compound	space group	method	remark	average first-shell bond length around the Zr site [angstrom]
LiFeZr2O6	R3	HSE06 hybrid DFT	doubtful: the result may have an error that comes from the set-up or the analysis	2.074